Simulation summary

hydroxylated α-Al₂O₃(0001) (15.3 bridging OH/nm²), surface O atom (bonded to 2 Al; accepting an H bond from F, accepting an H bond from O; level with the adsorbate-free surface's top heavy atom) beside reacted atomic F (turned into HF (with H from the slab, with no bond to the surface)), 0.73 nm⁻² coverage / r²SCAN ΔSCF on r²SCAN+rVV10 geometries (remark: its lab check passed, but had no case like this; other products may be lower; about the mean of a spin-split line) / O 1s XPS shift due to initial-state effects, measured from the substrate's own peak: 1.82 eV
hexagonal WS₂ (tungsten disulfide) [P6₃/mmc], 2H structure, (101̄0)[1̄21̄0] shear strain applied, other strain components free to relax / r²SCAN+rVV10 (remark: past the first instability in r2SCAN+rVV10) / shortest interatomic distance d(W–S) at the highest stress for pairs that were neighbours before straining: 2.33 angstrom / longest W-S distance at maximum stress among pairs that are neighbours in the undeformed lattice: 2.49 angstrom